{"formula": "AlAs2Ga3P2", "sg": "Pmm2", "xc": "r²SCAN", "E_f [eV/atom]": -0.53}
{"formula": "HfNb2Si2Zr", "sg": "I4mm", "xc": "r²SCAN", "E_f [eV/atom]": -0.77}
{"formula": "BeHg3S4", "sg": "I-42m", "xc": "PET-OMat-S (machine-learned potential)", "E_f [eV/atom]": -0.33}
{"formula": "KTl3F4", "sg": "Pm", "xc": "PBEsol", "E_f [eV/atom]": -1.91}